Task: estimate the HSE06 on r²SCAN+rVV10 geometries result for an untwisted (0°) bilayer of SnSe$_2$ atop HfSe$_2$ with the stacking sequence AbC AbC (stacking sequence read from the bottom up, capital letters denote anions, lattice-matched by strain) (remark: not checked against measurements).
Answer: computed E$_g$ 1.17 eV

Task: estimate the HSE06 on r²SCAN+rVV10 geometries result for wurtzite-type Al$_{0.67}$Sc$_{0.33}$N doped with beryllium on 8.33% of the cation sites and oxygen on 8.33% of the anion sites (unstressed, one Al$_{28}$Sc$_{16}$Be$_4$N$_{44}$O$_4$ SQS, uniform polarity inversion across the flat-layer hexagonal state).
Answer: computed E$_g$ (at the transition state) 2.84 eV

Task: estimate the HSE06 result for Sb-doped wurtzite GaN with Sb on 8.33% of cation sites (cell and ions relaxed to zero stress, single Ga$_{44}$Sb$_4$N$_{48}$ SQS cell) (remark: this method missed its lab check).
Answer: computed E$_g$ (counting any defect levels) 1.48 eV

Q: What does HSE06 on r²SCAN+rVV10 geometries give for the rock-salt phase of Al$_{0.75}$Sc$_{0.25}$N containing 12.5 at.% Ca (cation basis) with a compensating N-site vacancy fraction of 4.17% (cell and ions relaxed to zero stress, single Al$_{30}$Sc$_{12}$Ca$_6$N$_{46}$ SQS cell) (remark: this method missed its lab check)?
A: The computed E$_g$ (counting any defect levels) is 2.03 eV.